Calculated properties

| formula | space group | theory | result |
|---|---|---|---|
| Mg2LaAs2 | #164 | r²SCAN+SOC | ΔE_f -1.13 eV atom⁻¹ |
| CoNiZnGe | I-4m2 | PBEsol | volume 11.5 Å^3/atom |